First-principles data

Calculations on Zn$_{3}$Hg$_{2}$MgTe$_{6}$ (Cm) with PET-OMAD-S (machine-learned potential) yield a heat of formation of -0.37 eV atom⁻¹.
Calculations on AlPd$_{5}$ (Pmmn) with MACE-MPA-0 (machine-learned potential) yield a heat of formation of -0.43 eV atom⁻¹.
Calculations on GeMoSe$_{3}$Te (Pm) with SevenNet-0 (machine-learned potential) (remark: doubtful: it includes the strain energy of another functional's geometry) yield a heat of formation of -0.30 eV atom⁻¹.
With vdW-DF-cx, we obtain for Ta2Au9Ni (P4/mmm) (remark: doubtful: it includes the strain energy of another functional's geometry) a heat of formation of 0.18 eV atom⁻¹.
Calculations on PtRbCsC$_{2}$ (P3m1) with LDA yield a heat of formation of -0.03 eV atom⁻¹.
Calculations on HfRu2TiN2 (Pm) with SCAN (remark: doubtful: it includes the strain energy of another functional's geometry) yield a heat of formation of -0.70 eV atom⁻¹.
Calculations on Ga2Si2S5O (Cm) with r2SCAN+D3(BJ)-ATM yield a heat of formation of -0.90 eV atom⁻¹.
With r²SCAN, we obtain for Eu$_{2}$H$_{3}$Br (P$\bar{3}$m1) a heat of formation of -1.17 eV atom⁻¹.
With AM05, we obtain for Fe3Co2Pt (P-3m1) (remark: doubtful: it includes the strain energy of another functional's geometry) a heat of formation of 0.01 eV atom⁻¹.
Calculations on Ga$_{3}$Al$_{3}$Zn$_{2}$Fe (P$\bar{6}$2m) with MACE-MPA-0 (machine-learned potential) yield a heat of formation of -0.09 eV atom⁻¹.
With GGA-PBEsol, we obtain for CrAg$_{3}$F$_{7}$ (Cm) a heat of formation of -1.61 eV atom⁻¹.
With PET-OMat-S (machine-learned potential), we obtain for CaAgGa3 (I4mm) a heat of formation of -0.34 eV atom⁻¹.
With TM, we obtain for Sn$_{3}$Ge$_{3}$SeS$_{3}$Te$_{2}$ (P1) (P1-ordered, unlike-pair fraction 50%) (remark: doubtful: it includes the strain energy of another functional's geometry) a heat of formation of -0.28 eV atom⁻¹.
With vdW-DF, we obtain for Y3PtCd2 (P-3m1) a heat of formation of -0.67 eV atom⁻¹.
Calculations on Cd$_{2}$Ag$_{3}$AsO$_{6}$ (C2/m) with MACE-MPA-0 (machine-learned potential) yield a heat of formation of -0.91 eV atom⁻¹.
With HSE, we obtain for SnRaLiNaS$_{4}$ (I$\bar{4}$) a heat of formation of -1.31 eV atom⁻¹.
With rev-vdW-DF2, we obtain for HfTiZrS₃Se₃ (R3, #146) a heat of formation of -1.45 eV atom⁻¹.
With PET-OMat-S (machine-learned potential), we obtain for NbCs$_{3}$Se$_{2}$Te$_{2}$ (Fmm2) a heat of formation of -1.01 eV atom⁻¹.
Calculations on Pb$_{2}$Co$_{4}$Y$_{2}$La (C2/m) with GGA-PBEsol yield a heat of formation of -0.17 eV atom⁻¹.
Calculations on CoPS (Pca2$_{1}$) with r²SCAN yield a heat of formation of -0.62 eV atom⁻¹.
Calculations on SnPb$_{3}$S$_{3}$Te (Amm2) with PET-OMAD-S (machine-learned potential) yield a heat of formation of -0.46 eV atom⁻¹.
Calculations on CuCo$_{3}$Ti$_{8}$ (C222) with GGA-PBEsol yield a heat of formation of -0.21 eV atom⁻¹.
Calculations on PbPd$_{5}$As (P4/mmm) with WC (remark: doubtful: it includes the strain energy of another functional's geometry) yield a heat of formation of -0.31 eV atom⁻¹.
With PET-MAD-S 1.6 (machine-learned potential), we obtain for SnCd$_{2}$S$_{2}$Te (P3m1) a heat of formation of -0.51 eV atom⁻¹.
With HSE, we obtain for BeCd$_{2}$Pb$_{2}$Se$_{5}$ (Cm) a heat of formation of -0.60 eV atom⁻¹.
Calculations on PdNiPt$_{8}$La$_{2}$ (P6$_{3}$/mmc) with SCAN+rVV10 (remark: doubtful: it includes the strain energy of another functional's geometry) yield a heat of formation of -0.83 eV atom⁻¹.
Calculations on Au$_{4}$Nb$_{3}$ (I4/mmm) with GGA-PBEsol yield a heat of formation of -0.13 eV atom⁻¹.
With r²SCAN, we obtain for Hf2Pt3 (Cmcm) a heat of formation of -1.21 eV atom⁻¹.
Calculations on GeSi11 (P31m) with GGA-PBEsol yield a heat of formation of 0.01 eV atom⁻¹.
Calculations on HfRb$_{4}$O$_{4}$ (I$\bar{4}$2m) with SevenNet-0+D3(BJ) (machine-learned potential) yield a heat of formation of -2.02 eV atom⁻¹.
Calculations on SbCl$_{5}$ (P2$_{1}$/c) with PET-OMat-S (machine-learned potential) (remark: doubtful: it includes the strain energy of another functional's geometry) yield a heat of formation of -0.86 eV atom⁻¹.
With GGA-PBEsol, we obtain for UPTe (I4/mmm) a heat of formation of -0.72 eV atom⁻¹.